First-principles data

transition-state theory on rev-vdW-DF2//r2SCAN+rVV10 run on monoclinic HfO2(001) (aminated, bridging NH2: 3.8 nm⁻², bridging OH: 3.8 nm⁻²), reaction N-H* + Ru(tmm)(CO)3 → N-Ru(CO)3(tmm·H)* (Ru(tmm)(CO)3 = tricarbonyl(trimethylenemethane)ruthenium), 10 Pa gas pressure, 1.06 nm² cell (remark: this method missed its lab check on sticking probabilities; a lower, reacted state exists; the product can fall back, so it assumes a further step that takes 1 s; the slab has a lower form; with estimated vibrations) finished: common logarithm of the net per-site reaction rate in s⁻¹ at 150 °C, competition from other reactions ignored = -17.2, common logarithm of the net per-site reaction rate in s⁻¹ at 250 °C, competition from other reactions ignored = -16.4, common logarithm of the net per-site reaction rate in s⁻¹ at 350 °C, competition from other reactions ignored = -15.8, common logarithm of the net per-site reaction rate in s⁻¹ at 450 °C, competition from other reactions ignored = -15.4